Simulation summary

- NbScNi$_{2}$O$_{6}$ (space group P$\bar{1}$): r2SCAN+U E$_{f}$ -2.5 eV per atom
- MgZnScAlS5 (space group P3m1), gap: HSE06, wavelength: 589, thickness: 500: an independent-particle absorption spectrum (r2SCAN, shifted to HSE06's gap) theoretical absorption onset relative to the band gap 1.25 eV, real refractive index (589 nm) 2.50, refractive-index anisotropy at 589 nm 0.037
- In$_{2}$MnZnCu$_{2}$O$_{6}$ (space group Pm): DFT (HSE06) bandgap of the HSE06 calculation used as input to G0W0 1.70 eV
- ScFeO$_{3}$ (space group P6$_{3}$/mmc), (10$\bar{1}$2) surface: r2SCAN+U surface energy per unit area 1.4 J/m^2
- NiAs-type VTe, (10$\bar{1}$2) surface: r2SCAN surface energy per unit area 0.8 J/m^2
- Ir$_{9}$Te$_{2}$ (space group P$\bar{3}$1m), (0001) surface: r2SCAN surface energy per unit area 0.0 J/m^2
- Au2Hf2O5 (space group P21/c): r2SCAN E$_{f}$ -2.4 eV per atom
- GaInNiO$_{4}$ (space group P4$_{1}$22): r2SCAN+U theoretical density 6.48 g/cm3